According to DFT (r2SCAN), BHf<sub>2</sub>Rh<sub>6</sub> (space group Fm-3m) has an ω<sub>p</sub> of 4.66 eV, a v<sub>F</sub>,rms of 4.36 ×10⁵ m/s and a product of resistivity and mean free path of 10.7 ×10⁻¹⁶ Ω m². At the DFT (r2SCAN) level, RhRuSbTi (space group I-4m2) shows an ω<sub>p</sub> of 2.09 eV, a v<sub>F</sub>,rms of 3.94 ×10⁵ m/s, a product of resistivity and mean free path of 50.9 ×10⁻¹⁶ Ω m², a minimum unscreened plasma frequency of 1.48 eV, an ω<sub>p</sub>,max of 2.95 eV and a ρλ product along the best axis of 27.1 ×10⁻¹⁶ Ω m². At the DFT (r2SCAN) level, Ba2Zn4In3Al (space group P-4m2) shows an ω<sub>p</sub> of 5.05 eV, a v<sub>F</sub>,rms of 7.75 ×10⁵ m/s, a product of resistivity and mean free path of 15.4 ×10⁻¹⁶ Ω m², a minimum unscreened plasma frequency of 4.29 eV, an ω<sub>p</sub>,max of 5.39 eV and a ρλ product along the best axis of 13.3 ×10⁻¹⁶ Ω m². At the DFT (r2SCAN) level, CoRuSi (space group P4/nmm) shows an ω<sub>p</sub> of 3.00 eV, a v<sub>F</sub>,rms of 2.44 ×10⁵ m/s, a product of resistivity and mean free path of 15.7 ×10⁻¹⁶ Ω m², a minimum unscreened plasma frequency of 2.58 eV, an ω<sub>p</sub>,max of 3.19 eV and a ρλ product along the best axis of 12.9 ×10⁻¹⁶ Ω m². According to DFT (r2SCAN), Ti2Fe3Ge (space group P63/mmc) has an ω<sub>p</sub> of 2.66 eV, a v<sub>F</sub>,rms of 3.13 ×10⁵ m/s, a product of resistivity and mean free path of 23.4 ×10⁻¹⁶ Ω m², a minimum unscreened plasma frequency of 2.26 eV, an ω<sub>p</sub>,max of 3.30 eV and a ρλ product along the best axis of 16.1 ×10⁻¹⁶ Ω m². According to DFT (r2SCAN), AlAu<sub>2</sub>Hf<sub>2</sub>InPd<sub>2</sub> (space group P-4m2) has an ω<sub>p</sub> of 4.92 eV, a v<sub>F</sub>,rms of 6.34 ×10⁵ m/s, a product of resistivity and mean free path of 13.8 ×10⁻¹⁶ Ω m², a minimum unscreened plasma frequency of 4.66 eV, an ω<sub>p</sub>,max of 5.05 eV and a ρλ product along the best axis of 13.4 ×10⁻¹⁶ Ω m². At the DFT (r2SCAN) level, N<sub>3</sub>S<sub>3</sub>Sc<sub>2</sub>Zr<sub>4</sub> (space group C2/c) shows an ω<sub>p</sub> of 3.38 eV, a v<sub>F</sub>,rms of 4.12 ×10⁵ m/s, a product of resistivity and mean free path of 20.1 ×10⁻¹⁶ Ω m², a minimum unscreened plasma frequency of 2.44 eV, an ω<sub>p</sub>,max of 3.90 eV and a ρλ product along the best axis of 16.0 ×10⁻¹⁶ Ω m². At the DFT (r2SCAN) level, Al<sub>3</sub>FePd<sub>2</sub>Ti<sub>3</sub> (space group P-62m) shows an ω<sub>p</sub> of 2.44 eV, a v<sub>F</sub>,rms of 2.75 ×10⁵ m/s, a product of resistivity and mean free path of 24.3 ×10⁻¹⁶ Ω m², a minimum unscreened plasma frequency of 1.70 eV, an ω<sub>p</sub>,max of 3.47 eV and a ρλ product along the best axis of 12.4 ×10⁻¹⁶ Ω m². At the DFT (r2SCAN) level, Co<sub>2</sub>Ga<sub>3</sub>RuZr<sub>3</sub> (space group P-62m) shows an ω<sub>p</sub> of 2.56 eV, a v<sub>F</sub>,rms of 2.70 ×10⁵ m/s, a product of resistivity and mean free path of 21.8 ×10⁻¹⁶ Ω m², a minimum unscreened plasma frequency of 2.26 eV, an ω<sub>p</sub>,max of 2.69 eV and a ρλ product along the best axis of 19.7 ×10⁻¹⁶ Ω m². At the r2SCAN+rVV10 level, TiGeTe (space group P4/nmm) shows an ω<sub>p</sub> of 2.96 eV, a v<sub>F</sub>,rms of 5.31 ×10⁵ m/s, a product of resistivity and mean free path of 31.4 ×10⁻¹⁶ Ω m², a minimum unscreened plasma frequency of 1.13 eV, an ω<sub>p</sub>,max of 3.53 eV and a ρλ product along the best axis of 22.5 ×10⁻¹⁶ Ω m². At the r2SCAN+rVV10 level, Sb (space group I4<sub>1</sub>/amd) shows an ω<sub>p</sub> of 10.44 eV, a v<sub>F</sub>,rms of 16.0 ×10⁵ m/s, a product of resistivity and mean free path of 7.35 ×10⁻¹⁶ Ω m², a minimum unscreened plasma frequency of 10.13 eV, an ω<sub>p</sub>,max of 10.59 eV and a ρλ product along the best axis of 7.18 ×10⁻¹⁶ Ω m². According to DFT (r2SCAN), C<sub>2</sub>Nb<sub>3</sub>Sn<sub>2</sub>V (space group P3m1) has an ω<sub>p</sub> of 5.03 eV, a v<sub>F</sub>,rms of 5.31 ×10⁵ m/s, a product of resistivity and mean free path of 11.4 ×10⁻¹⁶ Ω m², a minimum unscreened plasma frequency of 3.46 eV, an ω<sub>p</sub>,max of 5.66 eV and a ρλ product along the best axis of 9.24 ×10⁻¹⁶ Ω m². According to DFT (r2SCAN), YAgAs2 (space group I4/mmm) has an ω<sub>p</sub> of 5.11 eV, a v<sub>F</sub>,rms of 10.6 ×10⁵ m/s, a product of resistivity and mean free path of 22.7 ×10⁻¹⁶ Ω m², a minimum unscreened plasma frequency of 1.11 eV, an ω<sub>p</sub>,max of 6.21 eV and a ρλ product along the best axis of 15.6 ×10⁻¹⁶ Ω m². At the DFT (r2SCAN) level, CoMo<sub>2</sub>Ni (space group Pmm2) shows an ω<sub>p</sub> of 4.16 eV, a v<sub>F</sub>,rms of 3.57 ×10⁵ m/s, a product of resistivity and mean free path of 11.2 ×10⁻¹⁶ Ω m², a minimum unscreened plasma frequency of 3.59 eV, an ω<sub>p</sub>,max of 4.78 eV and a ρλ product along the best axis of 9.42 ×10⁻¹⁶ Ω m². At the DFT (r2SCAN) level, VCoRuRh (space group Pmmm) shows an ω<sub>p</sub> of 4.80 eV, a v<sub>F</sub>,rms of 3.86 ×10⁵ m/s, a product of resistivity and mean free path of 8.95 ×10⁻¹⁶ Ω m², a minimum unscreened plasma frequency of 3.66 eV, an ω<sub>p</sub>,max of 5.55 eV and a ρλ product along the best axis of 6.82 ×10⁻¹⁶ Ω m². According to DFT (r2SCAN), IrCu5 (space group C2/m) has an ω<sub>p</sub> of 5.57 eV, a v<sub>F</sub>,rms of 5.06 ×10⁵ m/s, a product of resistivity and mean free path of 9.32 ×10⁻¹⁶ Ω m², a minimum unscreened plasma frequency of 5.06 eV, an ω<sub>p</sub>,max of 6.27 eV and a ρλ product along the best axis of 7.16 ×10⁻¹⁶ Ω m².